| Crystal | Symmetry | System | Method | Result |
|---|---|---|---|---|
| Co2Ge3Si | Aem2 | - | r²SCAN | DOS near EF (about ±0.4 eV) 0.358 states/eV per atom |
| Co4InS8 | F-43m | (001) surface, 9.6 Å film | GGA-PBEsol | DOS near EF (about ±0.2 eV) 0.527 states/eV per atom |